{"compound": "BiInO4", "space_group": "P2/c", "method": "r2SCAN+rVV10", "density [g/cm^3]": 8.30, "energy above the lowest-energy combination of other phases [meV per atom]": 20, "cohesion energy [eV per atom]": 4.13}
{"compound": "Al2WO6", "space_group": "P42/mnm", "method": "r2SCAN+rVV10", "density [g/cm^3]": 6.44, "energy above the lowest-energy combination of other phases [meV per atom]": 1, "cohesion energy [eV per atom]": 6.57}
{"compound": "Pt40Cu14Zn2Si8C", "space_group": "Cm", "system": "non-spin-polarized", "method": "r2SCAN", "density [g/cm^3]": 16.48, "cohesion energy [eV per atom]": 5.42, "DOS at the Fermi level [per eV per atom]": 0.443}
{"compound": "Cu2SnTe3", "space_group": "Imm2", "method": "r2SCAN", "density [g/cm^3]": 6.06, "energy above the lowest-energy combination of other phases [meV per atom]": 14, "cohesion energy [eV per atom]": 3.15, "DOS at the Fermi level [per eV per atom]": 0.07, "experiment": "Cu2SnTe3 (tetragonal): density = 6.21 g/cm³"}